HSE06@PBE run on ordered Hf₀.₅Zr₀.₅O₂ (Pmmn, no. 59), uniaxially strained by +1% along [100] finished: calculated Eg = 6.18 eV
HSE06@PBE run on ordered In₀.₁₂₅Ga₀.₈₇₅P (P3m1, no. 156), +3% biaxial strain in (0001), no Poisson relaxation finished: calculated Eg (direct) = 1.401 eV